| Formula | Symmetry | Case | Theory | Remark | Result |
|---|---|---|---|---|---|
| TiSn3S3Se5 | P3m1 | +1.6% uniaxial strain along [1-100] | r2SCAN+D3(BJ) | without LO-TO splitting | top zone-centre optical mode 333 1/cm |
| Ge2 Pb1 Si2 | R3m, #160 | - | r²SCAN | - | average volume per atom 24.9 A^3/atom |
| Ag3 Al6 Cu1 | P-3m1, #164 | - | GGA-PBEsol | - | lowest q = 0 optical phonon frequency ν_opt (minus sign if imaginary) 45.51 1/cm; 300 K lattice-scattering resistivity in the basal plane 8.277 micro-ohm cm; phonon-limited resistivity along the c axis at 300 K 18.55 micro-ohm cm; λep 0.313; conduction-electron mean free path at 300 K 15.54 nm |
| ZnNiP | I4/mmm | - | GGA-PBEsol | without LO-TO splitting | top zone-centre optical mode 409 1/cm |